Simulation summary

Calculations on Au2GeSe3 (Imm2) with r2SCAN-L yield a N(E) within ~0.2 eV of EF of 0.288 states/eV per atom.

With optB88-vdW, we obtain for trigonal Sn3NbS2Se3 (P3m1, #156) a N(E) within ~0.2 eV of EF of 0.407 states/eV per atom.

Calculations on hexagonal Y3AgZn3Si2 (P-62m, #189) with vdW-DF-cx yield a N(E) within ~0.2 eV of EF of 0.280 states/eV per atom.

With rSCAN, we obtain for Cu3Au-type HfPt3 a N(E) within ~0.2 eV of EF of 0.070 states/eV per atom.

Calculations on hexagonal Mo2BSn (P63/mmc, #194) with SG4 yield a N(E) within ~0.2 eV of EF of 0.664 states/eV per atom.

With HSE, we obtain for tetragonal Rh2CoAl3 (P4/mmm, #123) a N(E) within ~0.2 eV of EF of 0.187 states/eV per atom, a near-EF spin polarization of 29.07 %, a GH of 111.4 GPa, a Young's modulus E in the Hill approximation of 277.2 GPa, a single-crystal elastic constant C11 of 346.3 GPa and a single-crystal elastic constant C12 of 99.60 GPa.

With SG4, we obtain for monoclinic TiTaIr2 (Pm, #6) a N(E) within ~0.2 eV of EF of 0.727 states/eV per atom and an average vF of 3.513 10⁵ m/s.

Calculations on SrAg2Al (R-3m) with DFT-LDA yield a N(E) within ~0.2 eV of EF of 0.505 states/eV per atom and an average vF of 6.974 10⁵ m/s.

With WC, we obtain for orthorhombic CaZn2GaAl (Imm2, #44) (lattice fixed to that of LaZn2GaAl) a N(E) within ~0.2 eV of EF of 0.329 states/eV per atom.

Calculations on rhombohedral Zr2Ir3Cd2 (R-3m, #166) ([1-100] axis strained uniaxially by -1.2%) with r²SCAN yield a N(E) within ~0.2 eV of EF of 0.472 states/eV per atom, a strain energy of 1.416 meV per atom and a uniaxial stress (tension positive) of -2.002 GPa.

Calculations on rhombohedral PdNi2Ge4 (R-3m, #166) (under biaxial strain of +4.5% in the (0001) plane, other dimensions fixed) with GAM yield a N(E) within ~0.2 eV of EF of 0.420 states/eV per atom, a strain energy of 38.35 meV per atom and a direction-averaged in-plane stress σip (positive for tension) of 7.735 GPa.

With r2SCAN+SOC, we obtain for TiNbNi2Zn2 (P-3m1) (at 20 GPa) (remark: doubtful) a N(E) within ~0.2 eV of EF of 0.354 states/eV per atom.

With r²SCAN, we obtain for Al4NAsSb2 (R3m) a N(E) within ~0.2 eV of EF of 0.090 states/eV per atom.

With GGA-PBEsol, we obtain for tetragonal BaYZn (P4/mmm, #123) a N(E) within ~0.2 eV of EF of 1.156 states/eV per atom, a GH of 19.20 GPa, a Young's modulus E in the Hill approximation of 47.39 GPa, a single-crystal elastic constant C11 of 55.37 GPa, a single-crystal elastic constant C12 of 14.57 GPa and a single-crystal elastic constant C13 of 20.27 GPa.

Calculations on Ti3S3Se2Te (P3m1) (on the lattice of Mo3S3Se2Te) with rVV10+SOC yield a N(E) within ~0.2 eV of EF of 0.751 states/eV per atom.

Calculations on tetragonal Sr2IrGaN (P4/mmm, #123) with r²SCAN yield a N(E) within ~0.2 eV of EF of 0.559 states/eV per atom, an orientationally averaged unscreened plasma frequency of 5.264 eV, a free-carrier plasma energy in the ab plane of 4.887 eV, an unscreened plasma frequency along c of 5.948 eV, a ρ0λ averaged over transport directions of 11.67 10⁻¹⁶ Ω m² and an ab-plane ρ × λ of 14.04 10⁻¹⁶ Ω m².